Computed values

Task: estimate the r²SCAN result for substitutional F (F<sub>Si</sub>) in c-Si (charge state +1, F relaxed off-center).
Answer: off-center displacement of F 0.91 Å